compound & symmetry & system & theory & result & measured \\
\hline
Ge4 In1 N7 Sr1 & P31c & NM calculation & DFT (r2SCAN) & D_calc 5.94 g/cm3; atomisation energy per atom 4.44 eV atom⁻¹ & - \\
H2 Hf2 N3 & R-3m & - & rev-vdW-DF2 & D_calc 9.33 g/cm3; energy relative to the most stable decomposition products 62 meV per atom; total DOS at the Fermi energy 0.14 per eV per atom & - \\
Al2 C1 Ti2 & P-3m1 & - & r2SCAN+rVV10 & D_calc 3.80 g/cm3; energy relative to the most stable decomposition products 109 meV per atom; atomisation energy per atom 5.61 eV atom⁻¹; total DOS at the Fermi energy 0.40 per eV per atom & - \\
Co3 O10 Sr4 & P2_1/c & - & DFT (r2SCAN) & D_calc 5.48 g/cm3; energy relative to the most stable decomposition products -2 meV per atom; atomisation energy per atom 5.08 eV atom⁻¹ & - \\
Cd2 Ni6 Sn2 Tl1 & P-3m1 & - & DFT (r2SCAN) & D_calc 9.42 g/cm3; energy relative to the most stable decomposition products 48 meV per atom; atomisation energy per atom 3.57 eV atom⁻¹; total DOS at the Fermi energy 0.41 per eV per atom & - \\
Ag5 Ti2 V10 W3 & P4/mmm & - & DFT (r2SCAN) & D_calc 9.34 g/cm3; atomisation energy per atom 4.73 eV atom⁻¹; total DOS at the Fermi energy 0.994 per eV per atom & - \\
C3 La2 N6 & R-3c & - & DFT (r2SCAN) & D_calc 3.10 g/cm3; atomisation energy per atom 6.28 eV atom⁻¹ & - \\
Bi4 Mo12 Rb1 W30 & P4/mmm & - & DFT (r2SCAN) & D_calc 14.99 g/cm3; energy relative to the most stable decomposition products 52 meV per atom; atomisation energy per atom 6.71 eV atom⁻¹; total DOS at the Fermi energy 0.34 per eV per atom & - \\
Hf4 O16 Sb1 Zr3 & P1 & - & DFT (r2SCAN) & D_calc 8.17 g/cm3; energy relative to the most stable decomposition products 61 meV per atom; atomisation energy per atom 7.20 eV atom⁻¹ & - \\
Mn4CoBi4 & C2/m & - & DFT (r2SCAN) & D_calc 9.38 g/cm3; atomisation energy per atom 2.97 eV atom⁻¹; total DOS at the Fermi energy 0.401 per eV per atom & - \\
Ba3Al12S20 & Pmn21 & - & DFT (r2SCAN) & D_calc 2.82 g/cm3; energy relative to the most stable decomposition products 32 meV per atom; atomisation energy per atom 4.58 eV atom⁻¹ & - \\
Hg2 Ni3 Sn1 & Fmm2 & - & DFT (r2SCAN) & D_calc 11.34 g/cm3; energy relative to the most stable decomposition products 87 meV per atom; atomisation energy per atom 3.03 eV atom⁻¹; total DOS at the Fermi energy 0.43 per eV per atom & - \\
Cu1 Pd2 & P6_3/mmc & - & DFT (r2SCAN) & D_calc 10.98 g/cm3; energy relative to the most stable decomposition products 28 meV per atom; atomisation energy per atom 4.08 eV atom⁻¹; total DOS at the Fermi energy 1.05 per eV per atom & - \\
I2 Mo3 Te6 Zr1 & P6_3/mmc & - & r2SCAN+rVV10 & D_calc 7.14 g/cm3; energy relative to the most stable decomposition products 194 meV per atom; atomisation energy per atom 3.85 eV atom⁻¹ & - \\
O14 Sb5 Y1 & P2_1 & - & DFT (r2SCAN) & D_calc 6.38 g/cm3; energy relative to the most stable decomposition products 40 meV per atom; atomisation energy per atom 4.58 eV atom⁻¹ & - \\
Ba2SrMoO6 & P21/c & - & DFT (r2SCAN) & D_calc 5.83 g/cm3; energy relative to the most stable decomposition products -16 meV per atom; atomisation energy per atom 5.72 eV atom⁻¹ & - \\
Mn2Ir3Pd2 & I4/mmm & - & DFT (r2SCAN) & D_calc 14.92 g/cm3; energy relative to the most stable decomposition products 52 meV per atom; atomisation energy per atom 5.43 eV atom⁻¹; total DOS at the Fermi energy 0.57 per eV per atom & - \\
Bi4 C14 Cs2 Ni3 & P6/m & - & DFT (r2SCAN) & D_calc 5.27 g/cm3; energy relative to the most stable decomposition products 91 meV per atom; atomisation energy per atom 5.70 eV atom⁻¹; total DOS at the Fermi energy 0.33 per eV per atom & - \\
Cr1 Mg24 O30 V5 & P1 & - & r2SCAN+U & D_calc 3.99 g/cm3; energy relative to the most stable decomposition products 28 meV per atom & - \\
Ca2 O5 Sc2 & P-3m1 & - & r2SCAN+rVV10 & D_calc 3.76 g/cm3; energy relative to the most stable decomposition products 120 meV per atom; atomisation energy per atom 6.54 eV atom⁻¹ & - \\
Ni2 P2 Tl1 & I4/mmm & - & DFT (r2SCAN) & D_calc 6.98 g/cm3; energy relative to the most stable decomposition products 109 meV per atom; atomisation energy per atom 3.91 eV atom⁻¹; total DOS at the Fermi energy 0.44 per eV per atom & - \\
Ga14 O20 S1 & P-1 & - & DFT (r2SCAN) & D_calc 5.82 g/cm3; energy relative to the most stable decomposition products 30 meV per atom; atomisation energy per atom 4.84 eV atom⁻¹ & - \\
Ba2Ir5Ga2 & R-3m & - & DFT (r2SCAN) & D_calc 13.40 g/cm3; energy relative to the most stable decomposition products 96 meV per atom; atomisation energy per atom 5.43 eV atom⁻¹; total DOS at the Fermi energy 0.42 per eV per atom & - \\
Ba1 Ir1 Zn3 & Imma & - & DFT (r2SCAN) & D_calc 7.76 g/cm3; atomisation energy per atom 3.12 eV atom⁻¹; total DOS at the Fermi energy 0.369 per eV per atom & - \\
Ba2(PO4)I & P21/c & - & r2SCAN+rVV10 & D_calc 4.70 g/cm3; energy relative to the most stable decomposition products -12 meV per atom; atomisation energy per atom 5.61 eV atom⁻¹ & - \\
Mn1 Nb6 O24 Sc5 & P-1 & - & DFT (r2SCAN) & D_calc 4.89 g/cm3; energy relative to the most stable decomposition products 5 meV per atom; atomisation energy per atom 6.84 eV atom⁻¹ & - \\
cubic MoC & Fm-3m & - & DFT (r2SCAN) & D_calc 8.65 g/cm3; atomisation energy per atom 6.46 eV atom⁻¹; total DOS at the Fermi energy 0.583 per eV per atom & density = 9.15 g/cm³ (fcc) \\
Ca7 Ge2 S6 & R-3m & - & r2SCAN+rVV10 & D_calc 2.97 g/cm3; energy relative to the most stable decomposition products 29 meV per atom; atomisation energy per atom 4.88 eV atom⁻¹ & - \\
tapiolite-(Mn) (MnTa2O6) & - & - & r2SCAN+U & D_calc 8.00 g/cm3; energy relative to the most stable decomposition products 10 meV per atom & MnTa2O6 (tantalite, Pbcn): density = 8.1 g/cm³ \\
Zr5Ge3 & I4/mcm & - & DFT (r2SCAN) & D_calc 7.13 g/cm3; atomisation energy per atom 5.83 eV atom⁻¹; total DOS at the Fermi energy 0.496 per eV per atom & Zr5Ge3 (Mn5Si3 type, P63/mcm): density = 7.29 g/cm³ (x-ray density) \\
Dy2Ru2GaSi3 & Pm & - & DFT (r2SCAN) & D_calc 7.87 g/cm3; total DOS at the Fermi energy 0.319 per eV per atom & - \\
K2MnAs2O6 & P21 & - & r2SCAN+U & D_calc 3.16 g/cm3 & - \\